DFT results

With r2SCAN, we obtain for H at the Cu(111)/C-terminated 3C-SiC(-1-1-1) coincidence interface (most stable interstitial site, 0.72 nm² per solute atom, 13:9 coincidence of surface unit cells, 13.9° in-plane rotation, strain in SiC of -1.4% and -1.4%) (remark: not checked against measurements; an idealized interface, with no sites tried inside the SiC) a segregation energy from an interstitial site in bulk Cu (negative if bound) of -0.19 eV.

Calculations on O at the coincidence-site interface joining Cu(001) to TiN(001) (solute replacing the most compressed Cu atom, one per 0.83 nm², 13:9 surface-cell coincidence, 33.7° rotation, strain on TiN 1.5% and 1.5%) with r2SCAN (remark: not checked against measurements; an idealized interface, with no sites tried inside the TiN) yield a segregation energy from an interstitial site in bulk Cu (negative if bound) of -0.54 eV.

Calculations on grain-boundary H in fcc Cu, S11 (113)[1-10] symmetric tilt boundary (one impurity atom per 0.85 nm²) with RPBE (remark: the same calculation in r2SCAN missed its lab check) yield a segregation energy from an interstitial site in bulk Cu (negative if bound) (most stable site) of -0.08 eV.

With r2SCAN, we obtain for C at the coincidence interface of Cu(111) with Ru(0001) (most stable interstitial site, one solute atom per 0.72 nm², matched at 13:12 surface cells, rotated by 16.1°, Ru strained by -2.7% and -2.7%) (remark: not checked against measurements; an idealized interface, with no sites tried inside the Ru) a segregation energy from an interstitial site in bulk Cu (negative if bound) of -2.00 eV.

Calculations on N at the Cu/β-Si3N4 coincidence phase boundary, (111) plane of Cu against (0001) plane of β-Si3N4 (solute coverage 1 atom per 0.50 nm², 9:1 coincidence cell, 0° rotation, Si3N4 strained -0.3% and -0.3%) with PBEsol (remark: not checked against measurements; an idealized interface, with no sites tried inside the Si3N4) yield a segregation energy from an interstitial site in bulk Cu (negative if bound) (most stable site) of -1.73 eV.